Simulation summary

Q: What does DFT (r2SCAN) give for Pt substituting for Ni in NiFe (space group P63/mmc) (1 in 18)?
A: The near-Fermi-level density of states (DOS, window half-width ≈ 0.4 eV) is 0.905 states/eV per atom, the spin polarisation near the Fermi level is -67.25 % and the largest single-site spin moment (m_max) is 2.918 μB.

Task: estimate the MS-B86bl result for ordered RuPdSb0.75As0.25 (space group P-43m, cubic).
Answer: near-Fermi-level density of states (DOS, window half-width ≈ 0.4 eV) 0.571 states/eV per atom and RuPdSb–RuPdAs mixing energy (F-43m endmembers as reference) 6.185 meV atom⁻¹

Task: estimate the DFT (r2SCAN) result for Hf substituting for Nb in cubic perovskite BaNbO3 (space group Pm-3m) (1 in 8).
Answer: near-Fermi-level density of states (DOS, window half-width ≈ 0.4 eV) 0.273 states/eV per atom

Task: estimate the hybrid DFT (HSE06) result for Mo at the Cr position in CrAl5 (space group C2/c, monoclinic) (1-in-6 replacement).
Answer: near-Fermi-level density of states (DOS, window half-width ≈ 0.4 eV) 0.267 states/eV per atom

Q: What does hybrid DFT (HSE06) give for a neutral Au vacancy in SrAuSi (space group P63/mmc) (24-atom cell)?
A: The near-Fermi-level density of states (DOS, window half-width ≈ 0.4 eV) is 0.525 states/eV per atom.

Q: What does hybrid DFT (HSE06) give for Ge at the Ga position (5-fold site) in Ca2CuGa3Al4 (space group C222, orthorhombic) (1-in-9 replacement)?
A: The near-Fermi-level density of states (DOS, window half-width ≈ 0.4 eV) is 0.228 states/eV per atom.

Task: estimate the optB88-vdW result for W substituting for Ti (14-fold site) in Ti3NbMn4 (space group Pmmm) (1 in 12).
Answer: near-Fermi-level density of states (DOS, window half-width ≈ 0.4 eV) 0.915 states/eV per atom

Task: estimate the GAM result for a neutral Rh-on-Mg antisite in MgTiRh4Zn2 (space group P4/mmm) (32-atom cell).
Answer: near-Fermi-level density of states (DOS, window half-width ≈ 0.4 eV) 0.558 states/eV per atom

Task: estimate the revTPSS result for a neutral native P interstitial in BaYPt2P2 (space group P-3m1, trigonal) (24-atom supercell).
Answer: near-Fermi-level density of states (DOS, window half-width ≈ 0.4 eV) 0.378 states/eV per atom

Task: estimate the hybrid DFT (HSE06) result for a neutral Ga-on-Al antisite in ScTiCu4GaAl (space group P4/mmm) (32-atom cell).
Answer: near-Fermi-level density of states (DOS, window half-width ≈ 0.4 eV) 0.228 states/eV per atom

Task: estimate the DFT (LDA) result for Sb at the vanadium position in TaV2 Laves phase (space group Fd-3m, cubic) (1-in-16 replacement).
Answer: near-Fermi-level density of states (DOS, window half-width ≈ 0.4 eV) 0.982 states/eV per atom

Q: What does DFT (LDA) give for Hf5TiC6 (space group P4/mmm)?
A: The near-Fermi-level density of states (DOS, window half-width ≈ 0.4 eV) is 0.153 states/eV per atom.